First-principles data

At the Tersoff (force field) level, monoclinic SiGe (space group #8) shows a lowest optical phonon at the zone centre (negative if imaginary) of 142.8 cm⁻¹.
According to vdW-DF-cx, tetragonal ZrO2 (under biaxial strain of -2% in the (001) plane) has a computed band gap of 4.02 eV. As measured, unstrained ZrO2 (tetragonal, P42/nmc) has a band gap of 5.8 eV.